Simulation summary

WRu3SiGe (space group I4/mmm)
functional: r²SCAN
density: 12.02 g/cm³
mean distance to the nearest neighbour: 2.554 Å
lattice constant a: 4.104 Å
lattice constant c: 19.29 Å
mean distance from Si to its 8 nearest neighbours: 2.533 Å
mean distance from Ge to its 8 nearest neighbours: 2.533 Å

InGa4NAs4 (space group Cm), neutral arsenic on the gallium site (site 4 of 4), 30-atom supercell
functional: AM05
remark: doubtful: the k-mesh, or the interpolation on it, may be too coarse
net spin moment of the cell: 0.223 μB
largest spin moment on one atom: 0.020 μB

Sr3CaAl8 (space group P3m1), neutral strontium vacancy (next to 12 Al and 4 Sr), 36 atoms per supercell, pure elements as reference
functional: r²SCAN
defect formation energy: 1.82 eV

MnCo3Ga2 (space group P-3m1)
functional: r2SCAN+rVV10
density of states within about 0.4 eV of the Fermi level: 0.634 states/eV per atom
spin polarisation near the Fermi level: 15.12 %
largest spin moment on one atom: 3.197 μB

TiGeO4 (space group I4_1md), neutral germanium vacancy, 48 atoms per supercell, pure elements as reference
functional: SevenNet-0 (machine-learned potential)
defect formation energy: 9.46 eV

monoclinic hafnium oxide(100) surface (space group P2_1/c), 10.0 Å thick film
functional: r²SCAN
surface energy: 1.91 J/m²

LaCrF6 (space group Fm-3m)
functional: PBEsol+U
volume: 18.8 Å³ per atom

Zr3Ti4NiSi8 (space group Pm), neutral Si vacancy (site 4 of 8), 32-atom cell
functional: HSE12s
density of states within about 0.4 eV of the Fermi level: 0.448 states/eV per atom

ZrGe3O8 (space group P2)
functional: PBEsol
bulk modulus: 217 GPa

rutile vanadium dioxide(101) surface, 4.8 Å thick film
functional: PBEsol
surface energy: 0.93 J/m²

BaSr3Zr2S4Te4 (space group Amm2)
functional: HSE06
density: 4.803 g/cm³
mean distance to the nearest neighbour: 2.851 Å
lattice constant a: 7.022 Å
lattice constant b: 7.023 Å
lattice constant c: 17.12 Å
mean distance from Ba to its 9 nearest neighbours: 3.468 Å

AgCd2InS4 (space group I-42m), indium-site lead, 1/5 substitution
functional: MACE-MPA-0 (machine-learned potential)
substitution energy: 1.24 eV

Rb2YScS4, slab model of the (11-20) surface, around 8 Å in thickness
functional: LDA
ionization potential: 4.74 eV

Ba2MgBi2 (space group Cmc2_1)
functional: HSEsol
calculated smallest direct gap: 0.869 eV

Ti2Al2Hf2C5 (space group R-3m), neutral Hf-on-Al antisite, 33-atom cell
functional: PBEsol
density of states within about 0.4 eV of the Fermi level: 0.303 states/eV per atom

Fe5Si3 (space group Im-3m), iron-site manganese (next to 8 Fe), Mn doping level: 10%
functional: r²SCAN
density of states within about 0.4 eV of the Fermi level: 0.367 states/eV per atom
spin polarisation near the Fermi level: 90.23 %
net spin moment of the cell: 7 μB
largest spin moment on one atom: 2.870 μB